Computed values

| compound | symmetry | theory | remark | result |
|---|---|---|---|---|
| rhombohedral ordered Mg0.5Cd0.5Te | R3m | PET-OMat-S (machine-learned potential) | - | atomic volume 35.4 A^3/atom |
| Nb3Mo2WB6 | C2 | r2SCAN | - | lowest q = 0 optical phonon frequency ν_opt (minus sign if imaginary) 161.3 cm⁻¹ |
| Cr5Cu | Cmmm | r2SCAN | without LO-TO splitting | highest-frequency Γ mode without LO–TO splitting 351 cm⁻¹ |
| tetragonal Ag2 Br3 Cl2 Cs3 | I4/mmm | PBEsol | - | me* 0.36 m_e |